Simulation summary

Q: What does PBEsol on HSE06 geometries give for Ge substituting for N in wurtzite GaN (charge 0, spin 1/2, about C1 symmetry, nucleus: Ga with 4 N at 1.93 to 1.95 Å, 5.0 Å from the atom with the most spin)?
A: The ⁶⁹Ga quadrupolar coupling constant C$_{Q}$ is -6.68 MHz and the Voronoi atomic spin population ρ is 0.008 electrons.